First-principles data

* CuMnO2 (C2/m): a search for hops corrected in HSE06 (with a learned potential, which alone relaxed some or all structures) migration barrier for O by vacancies along the easiest path, by HSE06 0.78 eV
* FeGeSbO6 (P-31c): HSE06 (on a learned potential's structures, which DFT didn't relax again where its forces were small, with any size correction from that potential's own relaxations, and in HSE06's lattice) (remark: here with no correction for the supercell's size) migration barrier for O by vacancies along the easiest path, by HSE06 1.55 eV
* strontium yttrium ruthenium oxide (Sr2YRuO6) (P21/c): a search for hops corrected in HSE06 (with a learned potential, which alone relaxed some or all structures) (remark: here with no correction for the supercell's size) migration barrier for O by vacancies along the easiest path, by HSE06 1.12 eV
* MgSn2O5 (Cmcm): HSE06 (on a learned potential's structures, which DFT didn't relax again where its forces were small, with any size correction from that potential's own relaxations, and in HSE06's lattice) (remark: here with no correction for the supercell's size) migration barrier for O by vacancies along the easiest path, by HSE06 0.63 eV
* magnesium iron oxide (MgFe2O4) (Fd-3m): HSE06 (on a learned potential's structures, which DFT didn't relax again where its forces were small, with any size correction from that potential's own relaxations, and in HSE06's lattice) (remark: here with no correction for the supercell's size) migration barrier for O by vacancies along the easiest path, by HSE06 0.97 eV
* lanthanum nickel cobalt oxide (La2NiCoO6) (R-3): HSE06 (on a learned potential's structures, which DFT didn't relax again where its forces were small, with any size correction from that potential's own relaxations, and in HSE06's lattice) migration barrier for O by vacancies along the easiest path, by HSE06 0.94 eV
* barium tantalum oxide (Ba3Ta4O12) (Im-3m): a search for hops corrected in HSE06 (with a learned potential, which alone relaxed some or all structures) migration barrier for O by vacancies along the easiest path, by HSE06 2.36 eV
* zinc tungsten oxide (ZnWO4) (P2/c): HSE06 (on a learned potential's structures, which DFT didn't relax again where its forces were small, with any size correction from that potential's own relaxations, and in HSE06's lattice) (remark: here with no correction for the supercell's size) migration barrier for O by vacancies along the easiest path, by HSE06 1.06 eV
* titanium tin oxide (Ti3Sn7O20) (Cmmm), ion: O, by: vacancy, directions: 1: HSE06 (on a learned potential's structures, which DFT didn't relax again where its forces were small, with any size correction from that potential's own relaxations, and in HSE06's lattice) migration barrier for O by vacancies along the easiest path, by HSE06 1.11 eV
* rutile HfO2 (P42/mnm): HSE06 (on a learned potential's structures, which DFT didn't relax again where its forces were small, with any size correction from that potential's own relaxations, and in HSE06's lattice) migration barrier for O by vacancies along the easiest path, by HSE06 1.11 eV
* ZnNi9O10 (P-1): HSE06 (on a learned potential's structures, which DFT didn't relax again where its forces were small, with any size correction from that potential's own relaxations, and in HSE06's lattice) (remark: here with no correction for the supercell's size) migration barrier for O by vacancies along the easiest path, by HSE06 2.30 eV
* Zn2VO4 (Imma): HSE06 (on a learned potential's structures, which DFT didn't relax again where its forces were small, with any size correction from that potential's own relaxations, and in HSE06's lattice) migration barrier for O by vacancies along the easiest path, by HSE06 1.37 eV
* TiVO3 (R3c): HSE06 (on a learned potential's structures, which DFT didn't relax again where its forces were small, with any size correction from that potential's own relaxations, and in HSE06's lattice) migration barrier for O by vacancies along the easiest path, by HSE06 1.00 eV
* Sr4CuFe3O12 (Im-3m): a search for hops corrected in HSE06 (with a learned potential, which alone relaxed some or all structures) (remark: here with no correction for the supercell's size) migration barrier for O by vacancies along the easiest path, by HSE06 0.36 eV
* calcium aluminum oxide (Ca3Al2O6) (I4/mmm): HSE06 (on a learned potential's structures, which DFT didn't relax again where its forces were small, with any size correction from that potential's own relaxations, and in HSE06's lattice) (remark: here with no correction for the supercell's size) migration barrier for O by vacancies along the easiest path, by HSE06 0.35 eV
* quadruple perovskite SrCu3Sn4O12: a search for hops corrected in HSE06 (with a learned potential, which alone relaxed some or all structures) (remark: here with no correction for the supercell's size) migration barrier for O by vacancies along the easiest path, by HSE06 0.94 eV